{"formula": "aluminium tantalate (AlTaO4)", "sg": "Pc", "xc": "PBE+rVV10L", "remark": "doubtful: it includes the strain energy of another functional's geometry", "energy relative to the Pnc2 phase [meV per atom]": -0.440}